First-principles data

SiO2/Si(001) interface (model 3), Si dangling bond (backed by three Si, a model of the Pb1 centre) with added H near the interface, distance from interface 1 into the Si: 1.1 Å
functional: HSE06
remark: one site in one model; shallow levels aren't counted; a lower structure may be missing
stable defect charge state q from VBM to CBM of Si: 0.00 e

Si dangling bond (backed by two N and one O) with added OH near the interface of Si4O5N2 on Si(001), 1.9 Å deep in a-Si4O5N2, measured from interface 1
functional: r²SCAN
remark: one site in one model; shallow levels aren't counted; a lower structure may be missing
stable defect charge state q from VBM to CBM of Si: 0.00 e

Si dangling bond (backed by three Si) with added OH near the interface of HfO2 on Si(001), 0.6 Å beneath the top (001) surface of Si in contact with HfO2, interface 1
functional: HISS
remark: one site in one model; shallow levels aren't counted; a lower structure may be missing
stable defect charge state q from VBM to CBM of Si: 0.00 e

near-interfacial oxygen vacancy in the HfSiO4/Si(001) system, 5.7 Å deep in a-HfSiO4 on the lower Si(001) face, interface 2, 2 Si neighbours
functional: r²SCAN
remark: one site in one model; shallow levels aren't counted
stable defect charge state q from VBM to CBM of Si: 0.00 e